- oxygen interstitial (O_i) in a-In-Ga-Zn-O with In:Ga:Zn = 3:2:1, charge -2, as an oxide ion, with O bonded to Ga at 1.89 Å, Ga at 1.97 Å, In at 2.12 Å: r²SCAN (remark: a learned potential made the glass) highest harmonic wavenumber of the defect with the host atoms frozen 555 cm^-1
- F on O's site in amorphous In-Ga-Zn oxide (In:Ga:Zn = 2:3:1), charge +1, as a fluoride ion, with F bonded to Zn at 2.02 Å, Zn at 2.03 Å, Ga at 2.14 Å, In at 2.57 Å: r²SCAN (remark: a learned potential made the glass; a lower form of another sort isn't counted) highest harmonic wavenumber of the defect with the host atoms frozen 372 cm^-1, Bader charge on that F atom -0.80 e